| Compound | Symmetry | Case | Method | Remark | Result |
|---|---|---|---|---|---|
| Mo3Ir | #223 | r2SCAN structure | LAK | the lattice has imaginary phonons at 295 K in one or more functionals | product ρλ of resistivity and mean free path (constant mean free path) 10.1 ×10⁻¹⁶ Ω m² |
| CaNiIn2 | #63 | r2SCAN structure, axes a < c < b | r²SCAN + spin-orbit coupling | - | product ρλ of resistivity and mean free path (constant mean free path, along a) 14.3 ×10⁻¹⁶ Ω m²; product ρλ of resistivity and mean free path (constant mean free path, along b) 22.0 ×10⁻¹⁶ Ω m²; product ρλ of resistivity and mean free path (constant mean free path, along c) 11.8 ×10⁻¹⁶ Ω m²; product ρλ of resistivity and mean free path (constant mean free path, from the conductivity's mean over directions) 15.0 ×10⁻¹⁶ Ω m² |
| CaPd2Al3 | #191 | r2SCAN structure | r²SCAN | - | product ρλ of resistivity and mean free path (constant mean free path, along a) 21.4 ×10⁻¹⁶ Ω m²; product ρλ of resistivity and mean free path (constant mean free path, along c) 12.7 ×10⁻¹⁶ Ω m²; product ρλ of resistivity and mean free path (constant mean free path, from the conductivity's mean over directions) 17.5 ×10⁻¹⁶ Ω m² |
| YRh3 | #194 | r2SCAN structure | PBEsol | - | product ρλ of resistivity and mean free path (constant mean free path, along a) 11.9 ×10⁻¹⁶ Ω m²; product ρλ of resistivity and mean free path (constant mean free path, along c) 15.8 ×10⁻¹⁶ Ω m²; product ρλ of resistivity and mean free path (constant mean free path, from the conductivity's mean over directions) 13.0 ×10⁻¹⁶ Ω m² |
| CaCu5-type YCu5 | - | - | r²SCAN | not checked against measurements | product ρλ of resistivity and mean free path (constant mean free path, along a) 13.4 ×10⁻¹⁶ Ω m²; product ρλ of resistivity and mean free path (constant mean free path, along c) 6.11 ×10⁻¹⁶ Ω m²; product ρλ of resistivity and mean free path (constant mean free path, averaged over directions) 9.59 ×10⁻¹⁶ Ω m² |
| ScCd7 | #63 | r2SCAN structure, axes a < c < b | r²SCAN | - | product ρλ of resistivity and mean free path (constant mean free path, along a) 18.2 ×10⁻¹⁶ Ω m²; product ρλ of resistivity and mean free path (constant mean free path, along b) 16.6 ×10⁻¹⁶ Ω m²; product ρλ of resistivity and mean free path (constant mean free path, along c) 17.0 ×10⁻¹⁶ Ω m²; product ρλ of resistivity and mean free path (constant mean free path, from the conductivity's mean over directions) 17.2 ×10⁻¹⁶ Ω m² |
| YNi2Si2 | #139 | - | PBEsol | not checked against measurements | product ρλ of resistivity and mean free path (constant mean free path, along a) 11.5 ×10⁻¹⁶ Ω m²; product ρλ of resistivity and mean free path (constant mean free path, along c) 7.94 ×10⁻¹⁶ Ω m²; product ρλ of resistivity and mean free path (constant mean free path, averaged over directions) 10.0 ×10⁻¹⁶ Ω m² |
| ScNi | Pm-3m | r2SCAN structure | r²SCAN | - | product ρλ of resistivity and mean free path (constant mean free path) 7.18 ×10⁻¹⁶ Ω m² |
| Mg2Cu | #70 | r2SCAN structure, axes a < b < c | r²SCAN | - | product ρλ of resistivity and mean free path (constant mean free path, along a) 12.1 ×10⁻¹⁶ Ω m²; product ρλ of resistivity and mean free path (constant mean free path, along b) 13.9 ×10⁻¹⁶ Ω m²; product ρλ of resistivity and mean free path (constant mean free path, along c) 17.2 ×10⁻¹⁶ Ω m²; product ρλ of resistivity and mean free path (constant mean free path, from the conductivity's mean over directions) 14.1 ×10⁻¹⁶ Ω m² |
| Pt5CdP | P4/mmm | r2SCAN structure | PBEsol | - | product ρλ of resistivity and mean free path (constant mean free path, along a) 15.5 ×10⁻¹⁶ Ω m²; product ρλ of resistivity and mean free path (constant mean free path, along c) 14.8 ×10⁻¹⁶ Ω m²; product ρλ of resistivity and mean free path (constant mean free path, from the conductivity's mean over directions) 15.3 ×10⁻¹⁶ Ω m² |
| purple plague (AuAl2) | Fm-3m | - | LAK | not checked against measurements | product ρλ of resistivity and mean free path (constant mean free path) 10.2 ×10⁻¹⁶ Ω m² |
| Ti6Si2B | #189 | r2SCAN structure | PBEsol | - | product ρλ of resistivity and mean free path (constant mean free path, along a) 42.2 ×10⁻¹⁶ Ω m²; product ρλ of resistivity and mean free path (constant mean free path, along c) 8.07 ×10⁻¹⁶ Ω m²; product ρλ of resistivity and mean free path (constant mean free path, from the conductivity's mean over directions) 17.5 ×10⁻¹⁶ Ω m² |
| MnP-type RhGe | - | r2SCAN structure, axes b < a < c | LAK | - | product ρλ of resistivity and mean free path (constant mean free path, along a) 33.2 ×10⁻¹⁶ Ω m²; product ρλ of resistivity and mean free path (constant mean free path, along b) 7.73 ×10⁻¹⁶ Ω m²; product ρλ of resistivity and mean free path (constant mean free path, along c) 18.5 ×10⁻¹⁶ Ω m²; product ρλ of resistivity and mean free path (constant mean free path, from the conductivity's mean over directions) 14.1 ×10⁻¹⁶ Ω m² |
| C15 LaRh2 | Fd-3m | r2SCAN structure | PBEsol | - | product ρλ of resistivity and mean free path (constant mean free path) 18.1 ×10⁻¹⁶ Ω m² |
| C11b Zr2Pd | - | r2SCAN structure | PBEsol | - | product ρλ of resistivity and mean free path (constant mean free path, along a) 12.3 ×10⁻¹⁶ Ω m²; product ρλ of resistivity and mean free path (constant mean free path, along c) 13.5 ×10⁻¹⁶ Ω m²; product ρλ of resistivity and mean free path (constant mean free path, from the conductivity's mean over directions) 12.7 ×10⁻¹⁶ Ω m² |
| HfOsP | #189 | r2SCAN structure | HSE06 | - | product ρλ of resistivity and mean free path (constant mean free path, along a) 28.4 ×10⁻¹⁶ Ω m²; product ρλ of resistivity and mean free path (constant mean free path, along c) 10.0 ×10⁻¹⁶ Ω m²; product ρλ of resistivity and mean free path (constant mean free path, from the conductivity's mean over directions) 17.6 ×10⁻¹⁶ Ω m² |
| NiGa5 | #140 | r2SCAN structure | HSE06 | - | product ρλ of resistivity and mean free path (constant mean free path, along a) 25.1 ×10⁻¹⁶ Ω m²; product ρλ of resistivity and mean free path (constant mean free path, along c) 11.0 ×10⁻¹⁶ Ω m²; product ρλ of resistivity and mean free path (constant mean free path, from the conductivity's mean over directions) 17.6 ×10⁻¹⁶ Ω m² |
| TiReSi | #189 | r2SCAN structure | HSE06 | - | product ρλ of resistivity and mean free path (constant mean free path, along a) 59.5 ×10⁻¹⁶ Ω m²; product ρλ of resistivity and mean free path (constant mean free path, along c) 20.7 ×10⁻¹⁶ Ω m²; product ρλ of resistivity and mean free path (constant mean free path, from the conductivity's mean over directions) 36.6 ×10⁻¹⁶ Ω m² |
| Sc5Ge3 | #193 | r2SCAN structure | r²SCAN | - | product ρλ of resistivity and mean free path (constant mean free path, along a) 39.5 ×10⁻¹⁶ Ω m²; product ρλ of resistivity and mean free path (constant mean free path, along c) 29.1 ×10⁻¹⁶ Ω m²; product ρλ of resistivity and mean free path (constant mean free path, from the conductivity's mean over directions) 35.3 ×10⁻¹⁶ Ω m² |
| LiPt7 | #225 | - | RPBE | not checked against measurements | product ρλ of resistivity and mean free path (constant mean free path) 5.47 ×10⁻¹⁶ Ω m² |
| D022 VNi3 | #139 | r2SCAN structure | PBEsol | - | product ρλ of resistivity and mean free path (constant mean free path, along a) 11.9 ×10⁻¹⁶ Ω m²; product ρλ of resistivity and mean free path (constant mean free path, along c) 11.4 ×10⁻¹⁶ Ω m²; product ρλ of resistivity and mean free path (constant mean free path, from the conductivity's mean over directions) 11.7 ×10⁻¹⁶ Ω m² |
| Y2CuGe6 | #38 | r2SCAN structure, axes b < a < c | r²SCAN | - | product ρλ of resistivity and mean free path (constant mean free path, along a) 21.9 ×10⁻¹⁶ Ω m²; product ρλ of resistivity and mean free path (constant mean free path, along b) 20.4 ×10⁻¹⁶ Ω m²; product ρλ of resistivity and mean free path (constant mean free path, along c) 37.0 ×10⁻¹⁶ Ω m²; product ρλ of resistivity and mean free path (constant mean free path, from the conductivity's mean over directions) 24.7 ×10⁻¹⁶ Ω m² |
| α-WSi2 | - | r2SCAN structure | LAK | - | product ρλ of resistivity and mean free path (constant mean free path, along a) 56.4 ×10⁻¹⁶ Ω m²; product ρλ of resistivity and mean free path (constant mean free path, along c) 48.8 ×10⁻¹⁶ Ω m²; product ρλ of resistivity and mean free path (constant mean free path, from the conductivity's mean over directions) 53.6 ×10⁻¹⁶ Ω m² |
| Pt3Si | Pnma | r2SCAN structure, axes c < a < b | LAK | - | product ρλ of resistivity and mean free path (constant mean free path, along a) 34.4 ×10⁻¹⁶ Ω m²; product ρλ of resistivity and mean free path (constant mean free path, along b) 23.5 ×10⁻¹⁶ Ω m²; product ρλ of resistivity and mean free path (constant mean free path, along c) 29.3 ×10⁻¹⁶ Ω m²; product ρλ of resistivity and mean free path (constant mean free path, from the conductivity's mean over directions) 28.3 ×10⁻¹⁶ Ω m² |